Calculated properties

Compound  Space group  Functional  Remark  Energy of mixing from Co2ZrGe2 and Co2HfGe2 in the I4/mmm structure [meV/atom]
Co4HfZrGe4  Cmmm  AM05  doubtful: it includes the strain energy of another functional's geometry  -0.181